DFT results

[HSE06 on r2SCAN geometries] amorphous Ga2O3, Ga atom (bonded to 4 O; 3.38 Å from the defect) at an O vacancy (charge 0; the missing O was bonded to 3 Ga; nearest metals Ga at 1.4 Å, Ga at 1.7 Å, Ga at 2.3 Å, Ga at 3.3 Å and Ga at 3.4 Å) (remark: such values missed their lab check; a learned potential made the glass; includes a lasting rearrangement of the glass; the sign means little, as η is near 1): C_Q(⁷¹Ga) = 20.8 MHz
[r2SCAN+rVV10] parallel-plate capacitor of wurtzite-type Al0.67Sc0.33N(0001) with both Mo(110) plates grounded, 8 cation planes thick, ordered alloy with zigzag chains of the rarer cation, bcc Mo strained to fit the film, abrupt single-domain model, with Al in place of all the outermost cations at its top interface, polarized toward the top interface, at the interface that the polarization points toward (remark: not checked against measurements): distance between the film's outermost cation plane and the first electrode plane = 2.52 Å, buckling of the interfacial electrode plane = 0.46 Å, area-normalized Bader charge of the adjacent half-electrode = -3.05 e/nm², average Bader charge of the film's outermost N atoms = -2.32 e, furthest extent of the film's nitrogen beyond its last cation layer towards the electrode = -0.38 Å
[HSE06] α-tellurium dioxide (space group P4_12_12, #92), gold atom occupying a tellurium lattice site, using elemental reference phases for the atomic chemical potentials (remark: not checked against measurements): defect formation energy at mid-gap = 3.53 eV, most stable charge state with the Fermi level at midgap = -1 e, formation energy at the VBM for charge state +1 = 3.62 eV, formation energy at the VBM for charge state -1 = 5.63 eV, formation energy at the VBM for charge state -2 = 7.78 eV, formation energy at the VBM for charge state -3 = 10.27 eV
[r2SCAN] a-InGaZnO (In:Ga:Zn = 2:3:1), O atom (bonded to 2 Ga and 1 Zn; 3.46 Å from the defect) at interstitial H (charge -1; as a hydroxyl; nearest metals Zn at 2.3 Å, Zn at 2.4 Å, Ga at 2.5 Å, Ga at 2.6 Å and Zn at 2.7 Å) (remark: not checked against measurements; a learned potential made the glass; metals trap two of the electrons, and in HSE06 such forms are almost never as stable as charge +1; without the cell's charged background, about 0.2 eV higher per unit of positive charge; with the core hole its sign may differ): initial-state O 1s core-level binding energy shift relative to the O average in the defect-free film = 0.17 eV, initial-state chemical shift of the O 1s XPS binding energy from the same atom's defect-free value = -0.11 eV
[PBEsol] bare GaN(10-10) surface, band of the antisymmetric Ga-N stretch of N bonded to three Ga and Hf (mixed with the skeletal bend at Ga bonded to four N; the 3rd highest in wavenumber of 3 such; 3 modes per cell) at the reacting site after the step Hf(NMe2)4 → Hf(NMe2)3* + NMe2*, 1.0 nm² supercell (remark: the product may have lower forms): ω_harm (intensity-weighted mean) = 478 cm⁻¹
[r2SCAN with HSE06 band edges] Zn2SnO4 (space group P4122), Ir on Sn's site, with the pure elements as reservoirs (remark: not checked against measurements): defect formation energy at mid-gap = 3.16 eV, most stable charge state with the Fermi level at midgap = 1 e
[r2SCAN+rVV10] isolated Ta atom on suspended defect-free single-layer 2H-MoS2, strained 2% biaxially in tension (remark: this method missed its lab check): transition-state energy relative to the isolated atom, for passage through the sheet = -2.97 eV, transition-state energy for passing through the sheet, relative to bulk Ta = 5.34 eV
[r2SCAN+rVV10//rev-vdW-DF2] Ru(EtCp)(dmpd) adsorbed on Ru(10-15) precovered with 5.9 O per nm², 1.69 nm² cell, dmpd: 2,4-dimethylpentadienyl (remark: the same calculation in rev-vdW-DF2 missed its lab check on clean surfaces; the layer rearranges into a higher form than its reference, and a lower one may exist; the search may have missed a lower arrangement of the layer): binding energy to the surface (negative if bound) = -3.48 eV, adsorption energy relative to that on the clean surface (positive = destabilized) = 1.22 eV
[r2SCAN+rVV10//rev-vdW-DF2] CH3CH(CH3)OH(ads) → CH3CH(CH2)OH(ads) + H(ads) on Me-amd-precovered (2.5 nm⁻²) Ir(111), 1.61 nm² cell, Me-amd: N,N'-dimethylacetamidinate (remark: the same calculation in rev-vdW-DF2 missed its lab check on clean surfaces' barriers): activation energy from the adsorbed reactant = 0.96 eV
[r2SCAN] O vacancy holding one H in amorphous In-Ti oxide (In:Ti = 5:1) (remark: a learned potential made the glass; not checked against measurements; the RPA puts such levels lower in energy; single trapped electrons weren't searched, and may be lower in hybrids; some of its traps are shallow in r2SCAN, and may ionise in a larger cell; leaves out sites that trap nothing; at some sites another trap is over 1 eV lower): spread (1σ) of the +1/-1 defect transition level over sites = 0.27 eV, σ of ε(+1/-1) over sites, after any downhill hop at each charge = 0.26 eV
[r2SCAN on HSE06 geometries] low quartz (silicon dioxide), copper-zirconium pair (Cu(i)–Zr(Si)), charge 0, spin 1/2, about C1 symmetry, nucleus: O with 1 Si at 1.59 Å and 1 Zr at 2.00 Å, 2.44 Å from the atom with the most spin (remark: this charge is never the stable one): ¹⁷O CQ = -2.35 MHz, Voronoi spin population of the atom = 0.111 electrons
[RPBE//rev-vdW-DF2] Si2H6 adsorbed on the N(CH3)2-precovered Si-terminated Mo3Si(110) surface (3.7 N(CH3)2/nm²), 1.35 nm² surface supercell (remark: the same calculation in rev-vdW-DF2 missed its lab check on clean surfaces; the layer rearranges into a higher form than its reference, and a lower one may exist; an adsorbate has partly split; an adsorbed state may be short-lived; the search may have missed a lower arrangement of the layer): binding energy to the surface (negative if bound) = -0.39 eV, adsorption energy relative to that on the clean surface (positive = destabilized) = 0.43 eV
[PBEsol on HSE06 geometries] magnesia (MgO), nickel atom occupying a magnesium lattice site, charge -1, spin 1/2, about D2h symmetry, nucleus: Ni with 6 O at 2.15 to 2.26 Å, part of the defect and with the most spin (remark: transition-metal guests' couplings missed their lab check; not a gapped ground state in this method; the orbital term is left out, and may be large): ⁶¹Ni anisotropic hyperfine coupling (A∥ − A_iso)/2 = -58.1 MHz
[HSE06 on r2SCAN geometries] amorphous Ga-Zn oxide (Ga:Zn = 1:2), Zn atom (bonded to 4 O at 1.92 to 2.03 Å), defect-free, quenched sample 6 (remark: such values missed their lab check; a learned potential made the glass): electric quadrupole interaction constant C_Q(⁶⁷Zn) = 17.8 MHz
[HSE06 on r2SCAN geometries] amorphous Ga-Zn-O with Ga:Zn = 1:1, Zn atom (bonded to 4 O; 3.32 Å from the defect) at interstitial H (charge -1; as H on metal; nearest metals Zn at 1.6 Å, Zn at 1.8 Å, Ga at 3.1 Å, Ga at 3.1 Å and Zn at 3.3 Å) (remark: such values missed their lab check; a learned potential made the glass; usually not the lowest form at this charge): electric quadrupole interaction constant C_Q(⁶⁷Zn) = -22.3 MHz
[PBEsol] molybdenum disilicide (MoSi2), [1-10]-oriented step edge on the (110) face, C11b-type, bulk-terminated one-layer-high step, vicinal (3 3 -2), terrace width 11.7 Å, third most stable edge termination in PBEsol at mid-range chemical potentials, lowest-CN atom Mo (CN = 5), Si-deficient by 1 atom per step period (remark: such dipoles came out smaller than the few measured ones): step dipole per period along the edge (positive values lower the work function) = 0.533 D
[r2SCAN+rVV10] otherwise clean GaAs(110), reaction AsH3(g) + Cl* → AsH2* + HCl(g) (exchange with a surface group; the molecule's H atom bonds to the surface group's Cl atom, and the rest of the molecule stays on the surface) at a surface Ga atom, a neighbouring As bears H, 1.35 nm² cell: net charge of the reacting Ga atom from Bader analysis of the transition state = 0.80 e, net charge of the reacting Cl atom from Bader analysis of the transition state = -0.45 e, net charge of the reacting As atom from Bader analysis of the transition state = 0.23 e, net charge of the reacting H atom from Bader analysis of the transition state = 0.31 e
[HSE06 on r2SCAN geometries] α-Ga2O3 (R-3c) with Ge on 3.12% of the Ga sites (1.3×10²¹ cm⁻³), periodic array of neutral dopants, at the undoped r2SCAN lattice, no spin-orbit coupling (remark: not checked against measurements): electron–dopant coupling strength (RMS matrix element × cell volume, Δk = 0.70 Å⁻¹, 1.31 eV from the CB edge) = 69 eV Å³
[r2SCAN on HSE06 geometries] alpha-aluminum oxide (space group R-3c, #167), chlorine-carbon pair (Cl(O)–C(Al)), charge +1, spin 1/2, about C1 symmetry, nucleus: Al with 6 O at 1.85 to 2.17 Å, 2.8 Å from the atom with the most spin: e²qQ/h of ²⁷Al = 6.55 MHz, Voronoi spin population of the atom = 0.003 electrons
[r2SCAN] amorphous In-Ga-O with In:Ga = 3:1, In atom (bonded to 5 O; to 6 O without the defect; 2.26 Å from the defect) at an O vacancy (charge 0; the missing O was bonded to 3 In; nearest metals In at 1.6 Å, In at 1.8 Å, In at 2.3 Å, Ga at 3.6 Å and In at 3.8 Å) (remark: such values missed their lab check, which had only other elements; a learned potential made the glass): ¹¹⁵In nuclear quadrupole coupling constant (C_Q) = 200 MHz, asymmetry parameter of the nuclear quadrupole interaction = 0.58
[ωB97X-D3(BJ)] transition state of the gas-phase ligand exchange Cu(dmap)2 + Zn(C2H5)2 → Cu(C2H5)(dmap) + Zn(C2H5)(dmap), doublet path; dmap: 1-dimethylamino-2-propoxide: length of the Cu-O bond being cleaved = 1.94 Å, breaking-bond Cu-O MBO = 0.86, length of the Zn-C bond being cleaved = 2.13 Å, breaking-bond Zn-C MBO = 0.54, r_Cu–C (forming bond) = 2.26 Å, Mayer bond order between the bond-forming Cu and C atoms = 0.49
[ωB97M-V//ωB97X-D3(BJ)] gas-phase abstraction reaction between Pt(acac)2 and CH3 producing Pt(CH3C(O)CHC(CH2)O)(acac) plus CH4, acac: acetylacetonate (remark: this method missed its lab check on activation energies): activation enthalpy ΔH‡ at 298 K for the doublet pathway from isolated reactants = 39.9 kJ mol⁻¹
[ωB97X-D3(BJ)] the transition state of the gas-phase abstraction Al(CH3CH(CH3)O)(CH3)2 + Cl → Al(CH3CH(CH3)O)(CH2)(CH3) + HCl, doublet path: magnitude of the imaginary vibrational frequency = 215 cm⁻¹, aluminum–chlorine interatomic distance for the additional bond joining the reactants = 2.68 Å, Al–Cl Mayer BO (additional inter-reactant bond) = 0.32, net charge of the first reactant fragment from Hirshfeld population analysis = 0.06 e, sum of atomic spin populations over the first reactant = 0.86
[r2SCAN+rVV10] TiN(111), with a full layer of O in the places of the next N, band of the symmetric Ti-O stretch of O bonded to three Ti (the lower in wavenumber of 2 such; 11 modes per cell), 0.9 nm² supercell (remark: such values missed their lab check in r2SCAN+rVV10; an idealized termination): ω_harm (intensity-weighted mean) = 547 cm⁻¹
[r2SCAN] polar orthorhombic (Pca21) Hf0.5Zr0.5O2 with La on 12.5% of the cation sites and F on 6.25% of the anion sites, stress-free, Hf14Zr14La4O60F4 SQS supercell, one configuration (remark: not checked against measurements): BH = 187 GPa, modulus of rigidity (Hill average) = 90 GPa
[HISS] interstitial Cl in amorphous In-Ga-Zn oxide (In:Ga:Zn = 1:2:1), mean over sites (remark: a learned potential made the glass; not checked against measurements; a lower hop is often missed; one hop doesn't show how mobile it is): lowest single-jump migration energy of Cl (charge -1) = 1.37 eV
[HSE06] rutile TiO2 (space group P42/mnm), Tc on Ti's site, charge +1, spin 1, about C2 symmetry, nucleus: O with 2 Ti at 1.95 to 1.96 Å and 1 Tc at 1.99 Å, 1.99 Å from the atom with the most spin, mean of 2 alike (remark: the sign means little, as η is near 1): ¹⁷O CQ = -3.04 MHz, nuclear quadrupole coupling asymmetry η = 0.90
[r2SCAN on r2SCAN+rVV10 geometries] SnO2 in non-crystalline form, one Ne atom, at one cell's bottleneck, in a ring of 4 Sn and 4 O atoms, centred 1.66 Å from the nearest atom of the undisturbed glass, closest contact Ne to O 2.08 Å (remark: not checked against measurements; a learned potential made the glass; bonds of the glass change): overall permeation barrier along the optimal minimum-energy path (MEP) through the glass, referenced to the isolated gas species = 2.86 eV, diffusion activation energy ED (maximum along the most favourable pathway through the glass, measured from the most stable site) = 2.18 eV
[PBEsol on HSE06 geometries] zinc(II) oxide (ZnO), sulfur-sulfur pair (S(O)–S(O)), charge +1, spin 1/2, about Cs symmetry, nucleus: Zn with 2 O at 1.89 Å and 2 S at 2.27 Å, 2.27 Å from the atom with the most spin (remark: this charge is never the stable one): Voronoi spin population of the atom = 0.027 electrons
[TASK on r2SCAN geometries] BAs (F-43m) with Zn on 3.12% of the B sites (1.1×10²¹ cm⁻³), periodic array of neutral dopants, at the undoped r2SCAN lattice, no spin-orbit coupling (remark: not checked against measurements): penetration of the Fermi level into the valence band = 0.401 eV, depth of the Fermi level below the CBM = 1.814 eV
[r2SCAN+rVV10//rev-vdW-DF2] reaction Al(CH3CH(CH2)CH3)Br2* → Al(CH3CH(CH2)CH3)Br* + Br* on Al-terminated D023-ZrAl3(110) (remark: this method puts whole depositions too far uphill): reaction energy E_rxn, non-interacting separate adsorbates = -0.10 eV
[PBEsol on r2SCAN geometries] molybdenum phosphide (MoP) (space group P-6m2, #187), tin diffusing by the vacancy mechanism, replacing phosphorus, with a phosphorus-site vacancy as its partner (remark: the same calculation in r2SCAN missed its lab check): activation energy of diffusion at a fixed vacancy concentration = 2.09 eV